Simulation summary

With r²SCAN ΔSCF on r²SCAN+rVV10 geometries, we obtain for a surface W atom (bonded to H and 10 W, and to Si of the adsorbate; level with the adsorbate-free surface's top heavy atom; one of 3 alike) beside intact adsorbed SiH3(NiPr2) on bare (110)-oriented tungsten surface (adsorbed at an areal density of 0.88/nm²) (remark: its lab check passed, but had no case like this; partly dissociated, with a bond stretched by over 18%; at best metastable, as a reacted form is lower) a W 4f7/2 BE (vs. EF, one-point calibration to experiment) of 31.07 eV, a W 4f7/2 chemical shift referenced to the substrate's own W 4f7/2 line of -0.32 eV, a ΔBE_initial(W 4f7/2) vs. substrate peak of -0.24 eV and a final-state contribution to the W 4f7/2 core-level shift relative to the substrate peak of -0.08 eV. With binary-encounter-Bethe (BEB) theory on G0W0 levels//ωB97X-D3(BJ), we obtain for gaseous MgH2 (name: magnesium dihydride) (remark: not checked against measurements) a total electron impact ionisation cross-section at 70 eV of 4.17 Å², a total electron impact ionisation cross-section at 100 eV of 3.68 Å², a total electron impact ionisation cross-section at 200 eV of 2.54 Å², a total electron impact ionisation cross-section at 500 eV of 1.34 Å² and a total electron impact ionisation cross-section at 1000 eV of 0.778 Å². With PBEsol, we obtain for a single B adatom on Mo(100) (remark: not checked against measurements) an adatom adsorption energy E_ads (gas-phase atom as zero, negative if bound) of -8.119 eV. Calculations on the formation of [AsO2(H3SiO4)2]⁻ and H2O from [AsO2(H3SiO4)(OH)]⁻ and H4SiO4 in aqueous media (ligand, in any protonation state: silicate) with r²SCAN-D4/SMD//B3LYP-D4 with 12 explicit outer waters (remark: not checked against measurements, and ωB97M-V/SMD's mean absolute error on binding constants is 2.5 log units) yield a decimal logarithm of the equilibrium constant K at 25 °C of -4.8. With PBEsol, we obtain for hexagonal silicon in P6_3/mmc (hexagonal-diamond structure, in tension along [0001], other stresses relaxed) (remark: not checked against measurements) an ε_eng at peak tensile stress of 17.5 %. Calculations on gaseous SbCl2(NiPr2) (name: dichloro(diisopropylamido)antimony) with G0W0@ωB97X-D3(BJ)//ωB97X-D3(BJ) yield an ionisation energy of occupied level 1, counted from the highest, degenerate levels grouped of 8.6 eV. Calculations on an O atom (bonded to 3 Ga; 3.70 Å from the defect) at an O vacancy holding one H (charge -1; as H on metal; the missing O was bonded to 3 Ga; nearest metals Ga at 1.7 Å, Ga at 1.9 Å, Ga at 2.1 Å, Ga at 3.1 Å and Ga at 3.3 Å) in amorphous Ga2O3 with HSE06 on r²SCAN geometries (remark: such values missed their lab check; a learned potential made the glass; metals trap two of the electrons; includes a lasting rearrangement of the glass) yield a ¹⁷O C_Q of 6.75 MHz. With rev-vdW-DF2, we obtain for an ordered monolayer of the carboxylic acid C7HF5O2 (R-COOH → RCOO* + ½ H2, R = pentafluorophenyl) on bare (111)-oriented silver surface (areal density 3.97 nm⁻², 2-molecule supercell) (remark: this kind of calculation missed its lab check; such changes were mostly too negative) a coating-induced work function change of 1.05 eV. Calculations on an ordered monolayer of the alcohol C18H38O (R-OH → RO* + ½ H2, R = octadecyl) on unmodified NiAl (110) surface (areal density 4.33 nm⁻², 1-molecule supercell) with optB88-vdW on rev-vdW-DF2 geometries (remark: not checked against measurements; noisy by about 0.05 eV) yield a work function of the bare surface of 4.89 eV. With r²SCAN+rVV10, we obtain for Sb_6/GaAs(110) (clean surface) (lowest in energy among the flat-lying isomers) a minimum Sb–Sb distance within the cluster of 2.83 Å, a d_min to surface Ga of 2.62 Å, a cluster net charge from Bader analysis of 0.25 e, a Hirshfeld net spin population N↑ − N↓ of the cluster of 0.0 μB and a cluster–support adhesion energy, E_adh (gas-phase cluster fixed in the adsorbed geometry as reference, positive for binding) of 7.36 eV. With B3LYP-D4/C-PCM with no outer waters, we obtain for [VF4(OH)(H2O)]⁻ dissolved in water (octahedral coordination, spin doublet) an O–H bond length for the most positively charged H of 0.971 Å, a vibrational zero-point energy of 121.3 kJ/mol and a vanadium coordination number (CN) of 6. Calculations on Ga on Ge's site next to a vacancy of O in rutile GeO2 in P42/mnm (charge -1, atom: Ga with 5 O at 1.87 to 1.91 Å, part of the defect) with PBEsol ΔSCF on r²SCAN geometries (remark: such values missed their lab check, which had only other elements) yield a Ga 2p XPS chemical shift vs. Ga on the Ge site (q = -1) of 0.33 eV. Calculations on the band of the torsion of OH bonded to Si (one mode per cell) at the reacting site after the step O-H* + Mo(NMe2)4 → O-Mo(NMe2)3* + HNMe2 on α-cristobalite SiO2(101) with 4.9 single silanols per nm² (1.6 nm² cell) with r²SCAN+rVV10 (remark: such values missed their lab check in r2SCAN+rVV10; the product may have lower forms) yield a harmonic vibrational frequency of 865 cm-1 and a harmonic frequency with H replaced by D of 630 cm-1. Calculations on HfO2:Sc (6.25 cat%) in the monoclinic P21/c phase with compensating V_O on 1.56% of sites (lattice-matched to the polar phase's (111) plane under 0% biaxial strain, own minimum-energy orientation, cation disorder from a single Hf30Sc2O63 SQS) with HSE06 on r²SCAN+rVV10 geometries (remark: not checked against measurements; the monoclinic phase is strongly distorted) yield a top of the occupied states relative to that of the polar orthorhombic Pca2_1 film, anion-aligned of -0.13 eV and a conduction band edge relative to that of the polar Pca21 film, with levels aligned at the anions of 0.18 eV. With PBEsol on rescaled r²SCAN geometries, we obtain for P_{i} migration in orthorhombic iridium monosilicide in Pnma (host Si pushed off its site and replaced by P in the relaxed initial state) (remark: not checked against measurements; the lowest interstitial has a host atom off its site, which may take a high barrier to reach; in the undisturbed crystal it would dissolve less, bind to vacancies more strongly and perhaps move faster; one hop wasn't confirmed by a DFT saddle, so a barrier may be higher) a classical energy barrier to three-dimensional migration (no ZPE) of 1.49 eV and a ZPE-corrected 3D migration barrier (ZPE from r2SCAN) of 1.48 eV. Calculations on an O atom (bonded to 1 In and 2 Ga; 3.48 Å from the defect) at interstitial H (charge +1; as a hydroxyl; nearest metals Ga at 2.5 Å, Ga at 2.6 Å, In at 2.8 Å, Ga at 2.8 Å and In at 2.9 Å) in amorphous indium gallium oxide with an atomic In:Ga ratio of 1:5 with LAK on r²SCAN geometries (remark: such values missed their lab check; a learned potential made the glass) yield a ¹⁷O C_Q of 4.50 MHz. Calculations on an m-Hf0.5Zr0.5O2 (-111) slab in vacuum (P21/c, 6 cation layers) (Hf and Zr in alternate planes, with 2 H2O taken up on each face, doped with 1 Ti for Hf per 44 Å² cell, dopants in the middle layers) with PBEsol on r²SCAN+rVV10 geometries (remark: not checked against measurements) yield an energy of solution of rutile TiO2 with formation of monoclinic HfO2 of 0.303 eV per Ti. With r²SCAN+rVV10 on rescaled PBEsol geometries, we obtain for Cl atom adsorption on the (110) surface of cubic ruthenium aluminide in Pm-3m (unreconstructed vicinal (5 4 -1) surface, steps along [1-11], terrace width 10.9 Å, one Cl atom per 10.3 Å of step length) (remark: this method missed its lab check; run without spin, though a magnetic state may lie lower) a step binding energy (most stable step site vs. most stable terrace site, positive if the step is favored) of 0.30 eV, a change in step formation energy per unit length when Cl moves from a terrace site to a step site of -29 meV/Å, a log₁₀(θ_step/θ_terrace) for the most favorable step and terrace sites in the dilute Boltzmann limit at 25 °C of 5.0, a log₁₀(θ_step/θ_terrace) for the most favorable step and terrace sites in the dilute Boltzmann limit at 200 °C of 3.2 and a log₁₀(θ_step/θ_terrace) for the most favorable step and terrace sites in the dilute Boltzmann limit at 400 °C of 2.2. Calculations on Al(dmap)(CH3)2 adsorbed on Al-terminated Ni2Al3(10-11) (dmap: 1-dimethylamino-2-propoxide) with rev-vdW-DF2 yield an intramolecular Al–N bond length of the adsorbed species of 2.13 Å and a longest carbon-nitrogen bond length in the adsorbate of 1.48 Å. Calculations on an O atom (bonded to 3 In and 1 Zn at 2.06 to 2.36 Å) in a-InGaZnO (In:Ga:Zn = 5:1:6) (defect-free quenched configuration #6) with r²SCAN with semicore states (remark: such values missed their lab check; a learned potential made the glass) yield a ¹⁷O C_Q of 3.82 MHz. With ωB97M-V/SMD//B3LYP-D4, we obtain for the fourth intermediate in the aqueous cleavage of the Si-N bond of SiF2-NH in the ring SiF2NH(SiH2NH) (a cluster model of silicon nitride) by H3PO4 (3 further explicit waters, etchant at 1 mol/L, associative path; at this point: adduct) a Si–N(leaving group) Wiberg bond index of 0.40, an intrinsic atomic orbital (IAO) charge on the Si center of 1.88 e and an intrinsic atomic orbital (IAO) charge of the departing nitrogen of -0.96 e. Calculations on the recoil ejection of NH3 from the surface of reconstructed NH2,NH-terminated amorphous Si3N4 after addition of HF at 5.2 per nm² (1.16 nm² cell at 0 K, NH3 (no covalent bonds to the surface, N 2.21 Å under the highest atom) kicked as a whole along the outward normal) with r²SCAN (remark: not checked against measurements; a learned potential made the glass) yield a neutral NH3 removal energy at frozen geometry of 0.49 eV. With DD-PBE0 on HSE06 geometries, we obtain for B on Al's site next to Ca on Al's site in wurtzite AlN in P63mc (charge +1, spin 1, about C1 symmetry, nucleus: Al with 4 N at 1.84 to 1.92 Å, 1.88 Å from the atom with the most spin) (remark: the isotropic part lacks core polarization) an isotropic ²⁷Al HFCC of -25.8 MHz and an axial part b of the aluminum-27 hyperfine interaction (A∥ = A_iso + 2b) of 1.07 MHz. With r²SCAN, we obtain for an O atom (bonded to 1 In and 2 Ga; 2.69 Å from the defect) at interstitial H (charge -1; as H on metal; nearest metals Ga at 1.5 Å, Ga at 1.9 Å, Ga at 2.8 Å, In at 3.0 Å and Ga at 3.1 Å) in amorphous indium gallium oxide with an atomic In:Ga ratio of 1:2 (remark: not checked against measurements; a learned potential made the glass; usually not the lowest form at this charge; without the cell's charged background, about 0.2 eV higher per unit of positive charge; with the core hole its sign may differ) an initial-state O 1s core-level shift (CLS) from the mean O binding energy in the defect-free film of -0.26 eV and an initial-state ΔBE(O 1s) vs. the same atom without the defect of -0.06 eV.